Simulation summary

| Formula | Case | Method | Remark | Result |
|---|---|---|---|---|
| clean ruthenium (0001) surface | reaction [C3H4F3S]* + Hf(NMe2)4 → NMe2* + [C3H4F3S]Hf(NMe2)3 (Hf(NMe2)4 = tetrakis(dimethylamido)hafnium) at a full inhibitor layer of CF3C2H4SH (bound by CF3C2H4SH → C3H4SF3* + ½ H2; 5.7 per nm²), less one molecule per cell,, supercell area 1.57 nm², p_gas = 10 Pa | transition-state theory on optB88-vdW//r2SCAN+rVV10 | not checked against measurements; a surface atom is drawn up, over an unknown barrier; from a constrained structure, not a true saddle; the reference layer relaxed to a lower form; with estimated vibrations | base-10 logarithm of the unimolecular rate constant from the adsorbed state in s⁻¹ at 250 °C -40.2 |
| H-passivated Si(110) with a single H bonded to every outermost Si atom | reaction Si-H* + MoOCl4 → Si-Cl* + MoHOCl3, simulation cell cross-section 1.25 nm² | rev-vdW-DF2//r2SCAN+rVV10 | not checked against measurements; the gaseous product is hardly bound there | final-state energy with products adsorbed, relative to reactants at infinite separation -0.08 eV |
| amorphous HfO2 with 6.7 OH per nm², carrying the product of O-H* + Ru(C6H6)(chd) → O-Ru(C6H6)(chd·H)* | H2 adsorbed, 1.19 nm² cell | r2SCAN+rVV10 | not checked against measurements; one patch of a glass that a learned potential made | adsorption energy of the intact molecule, negative when bound -0.13 eV |
| AlN(0001), with NH2 on three in four of the top Al atoms and NH3 on the rest, carrying the product of Mo(C6H6)2 → Mo(C6H6)* + C6H6 | H2 adsorbed, supercell area 1.00 nm², p_gas = 10 Pa | transition-state theory on r2SCAN+rVV10 | not checked against measurements; the polar slab has an unscreened field; the precursor's own reaction is doubtful | log₁₀ of the equilibrium fractional surface coverage of the undissociated molecule at 250 °C, reactions excluded -6.4 |
| Co native oxide surface model: wurtzite CoO(0001), 5.7 OH/nm², all bridging | reaction O-[C6H11]* + MoCl5 → O-MoCl4* + [C6H11]Cl* at a full inhibitor layer of 3-hexyne (bound by hexyne + H* → C6H11*; 2.8 per nm²), less one molecule per cell,, simulation cell cross-section 1.40 nm² | optB88-vdW//r2SCAN+rVV10 | not checked against measurements; other bonds change too; this method nearly closes the oxide's gap | final-state energy with products adsorbed, relative to reactants at infinite separation -2.87 eV |
| α-cristobalite SiO2(101) with 4.9 Cl per nm² | reaction Mo(PhEt)2 → Mo(PhEt)* + PhEt (Mo(PhEt)2 = bis(ethylbenzene)molybdenum), 1.63 nm² cell, gas at 10 Pa | transition-state theory on rev-vdW-DF2//r2SCAN+rVV10 | this method missed its lab check on sticking probabilities; a higher saddle may lie on the way; a lower path may exist; an upper limit | activation energy for reaction out of the adsorbed state from the Arrhenius equation at 250 °C 2.59 eV; base-10 logarithm of the unimolecular rate constant from the adsorbed state in s⁻¹ at 250 °C -11.4; log10 γ (γ = reaction probability per collision) at 250 °C -25.0 |
| amorphous Si3N4 with 4.3 NH2 and 4.3 NH per nm² | reaction N-H* + Cu(dmap)2 → N-Cu(dmap)* + Hdmap (Cu(dmap)2 = bis(1-dimethylamino-2-propoxo)copper), 2.33 nm² cell, gas at 10 Pa | transition-state theory on rev-vdW-DF2//r2SCAN+rVV10 | this method missed its lab check on sticking probabilities; its edge-sharing tetrahedra may be unusually reactive; one patch of a glass that a learned potential made; the slab has a lower form | activation energy for reaction out of the adsorbed state from the Arrhenius equation at 250 °C 0.70 eV; base-10 logarithm of the unimolecular rate constant from the adsorbed state in s⁻¹ at 250 °C 4.9; base-10 logarithm of the reverse rate coefficient in s⁻¹ at 250 °C 11.0; log10 γ (γ = reaction probability per collision) at 250 °C -3.5 |
| clean copper (111) surface | reaction Ru(EtCp)(NC4H4) → Ru(EtCp)* + NC4H4* (Ru(EtCp)(NC4H4) = (ethylcyclopentadienyl)(pyrrolyl)ruthenium) at a full inhibitor layer of aniline (bound by aniline → C6H6N* + ½ H2; 5.4 per nm²), less one molecule per cell,, simulation cell cross-section 1.48 nm² | optB88-vdW//r2SCAN+rVV10 | not checked against measurements; a surface atom is drawn up, over an unknown barrier | final-state energy with products adsorbed, relative to reactants at infinite separation 0.94 eV |
| hydroxylated wurtzite ZnO(0001), with 5.6 bridging OH per nm² | reaction Ru(dmbd)(CO)3 → Ru(dmbd)(CO)2* + CO (Ru(dmbd)(CO)3 = tricarbonyl(2,3-dimethylbutadiene)ruthenium), 1.08 nm² cell | r2SCAN+rVV10 | this method missed its lab check on barriers; the polar slab has an unscreened field | TS energy relative to separated reactants 0.48 eV |
| θ-TaN(0001), with a full layer of NH in the places of the next N | reaction N-H* + MoO2Cl2 → N-MoO2Cl* + HCl, 0.89 nm² cell, gas at 10 Pa | transition-state theory on r2SCAN+rVV10 | not checked against measurements; a structure isn't fully relaxed; with estimated vibrations | k_B T² d ln k_des/dT for the gaseous product at 250 °C 0.26 eV; log10(A_des / s⁻¹) for the gaseous product at 250 °C 15.2; common logarithm of k_des in s⁻¹ for the volatile product at 250 °C 12.7 |
| bare Mo(110) versus hydroxylated wurtzite ZnO(0001), with 5.6 bridging OH per nm² | initial uptake of MoCl5 with no inhibitor, at 10 Pa precursor | transition-state theory on r2SCAN+rVV10 (no better than guessing on published processes) | this method missed its lab check on sticking probabilities; first steps on ideal surfaces, not a film's selectivity; this approach missed its lab check on selectivity; uptake on Mo(110) may be too high; uptake on ZnO may be too high | orders of magnitude by which uptake on Mo(110) is faster than on ZnO at 250 °C 0.0; orders of magnitude by which uptake on Mo(110) is faster than on ZnO at 400 °C 0.0; orders of magnitude by which uptake on Mo(110) is faster than on ZnO at 550 °C 0.0 |
| bare Ir(111) | tetrakis(dimethylamido)hafnium adsorbed, 1.02 nm² cell | r2SCAN+rVV10 | - | adsorption energy of the intact molecule, negative when bound -4.11 eV |